Simulation summary

transition structure for formation of HfCl3I and SiH2ClI via gas-phase ligand exchange of HfCl4 with SiH2I2, singlet reaction channel | ωB97X-D3(BJ) | r_Hf–Cl (breaking bond) 2.58 Å | Mayer bond order for the Hf-Cl bond being cleaved 0.53 | r_Si–I (breaking bond) 2.74 Å | Mayer bond order for the Si-I bond being cleaved 0.63 | forming Hf–I bond length 2.80 Å | MBO(Hf···I) for the bond being formed 0.72
amorphous InGaO_x (In/Ga = 3/1), In atom (neighbours O at 2.15, 2.18, 2.23, 2.24, 2.27 and 2.36 Å; nearest metal Ga at 3.22 Å; 2.99 Å from the defect) at interstitial H (charge +1; as a hydroxyl; nearest metals In at 2.6 Å, In at 2.7 Å, In at 2.8 Å, In at 2.9 Å and In at 3.0 Å) | HSE06 on r2SCAN geometries (remark: such values missed their lab check, which had only other elements; a learned potential made the glass; includes a lasting rearrangement of the glass) | ¹¹⁵In NMR quadrupolar coupling parameter C_Q 225 MHz | electric field gradient asymmetry parameter 0.28
bare Ru(0001), reaction Ru(acac)2(CO)2 → Ru(acac)2(CO)* + CO* (Ru(acac)2(CO)2 = bis(acetylacetonato)dicarbonylruthenium) at a full inhibitor layer of aniline (bound by aniline → C6H6N* + ½ H2; 1.9 per nm²), less one molecule per cell,, 1.57 nm² cell, gas at 10 Pa | transition-state theory on optB88-vdW//r2SCAN+rVV10 (remark: not checked against measurements; with estimated vibrations) | log10 of the net rate per site in s⁻¹ at 150 °C, ignoring competing reactions 4.1 | log10 of the net rate per site in s⁻¹ at 250 °C, ignoring competing reactions 4.0 | log10 of the net rate per site in s⁻¹ at 350 °C, ignoring competing reactions 3.9
hafnium zirconate in P21, gold-on-zirconium substitution, ordered alloy | DFT-r2SCAN (remark: the spin is unsure) | Au local moment for q = -2 (PAW sphere) 0.53 μB